Crystal, Space group, Method, Remark, Energy of mixing from Si5CGe4 and Sn5CGe4 in the I-4 structure [meV/atom]
Sn4SiCGe4, P1, DFT (PBEsol), -, 1.442
SnSi4CGe4, P1, WC, doubtful: it includes the strain energy of another functional's geometry, 8.257